DFT results

Compound	System	Method	Remark	Result
amorphous phase of HfSiO₄	reaction Si-O + H2S → Si-SH + H-O of one molecule with one Si-O bond, reacting bond Si–O, d = 1.63 Å, one site picked for a low TS, attacked Si: 4 O neighbours, leaving O: 1 Si, 1 Hf neighbours at 121° to the bond, initial state with the molecule next to it	r²SCAN+rVV10	a learned potential made the glass; other bonds change too	net Bader charge of the silicon atom under attack 3.24 e; Bader charge q(O) of the leaving atom -1.44 e; Bader charge of the sulfur from the molecule -0.03 e; Bader charge on the transferred H atom 0.02 e
OH/H-terminated Si₀.₅Ge₀.₅(100) (OH on Si and H on Ge in each dimer, alternating sides of the row)	etch step (*Ge)2(*GeH)Si(OH) + HBr(g) → (*Ge)(*GeH)SiBr(OH) + *GeH (HBr breaking the Si-Ge back bond), reacting Si: initial d(Si-O) = 1.66 Å, d(Si-Ge) = 2.39, 2.39, 2.46 Å, 2.39 Å bond broken, 1.22 nm² supercell	r²SCAN+rVV10	one random arrangement of the alloy	new Si-Br bond length in the product 2.28 angstrom; new Ge-H bond length in the product 1.55 angstrom
single Co adatom on the Cu(111) surface whose outermost layer is one-quarter Bi	-	transition-state theory on r²SCAN+rVV10	not checked against measurements; the added element's arrangement is assumed; the prefactor is assumed, and may be tenfold off	surface exchange rate per path for the adatom at 25 °C 0.20 s⁻¹; surface exchange rate per path for the adatom at 100 °C 88 s⁻¹; surface exchange rate per path for the adatom at 250 °C 89000 s⁻¹; surface exchange rate per path for the adatom at 400 °C 4.1e+06 s⁻¹
sodium in place of an tungsten atom in amorphous Ru₄₆W₂₈N₂₆	averaged over the different sites	DFT (r2SCAN)	a learned potential made the glass	net atomic charge of Na from Bader analysis 0.79 e; volume assigned to sodium by Bader partitioning of the charge density 6.7 Å3; Na magnetic moment 0 Bohr magnetons; distance from Na to its nearest neighbor 2.16 angstrom